Q: What does r2SCAN give for triclinic Na₄Bi₂O₅ (P1̄)?
A: The formation energy is -1.52 eV/atom.

Task: estimate the r²SCAN+rVV10 result for triclinic C₁₇H₁₅N₂O₃P (P1̄).
Answer: formation energy -0.15 eV/atom

Q: What does r2SCAN give for tetragonal RuPd₁₂Pt₃ (P4/mmm)?
A: The formation energy is 0.02 eV/atom.

Q: What does r2SCAN give for TaZn3 (Pm-3m)?
A: The formation energy is -0.11 eV/atom.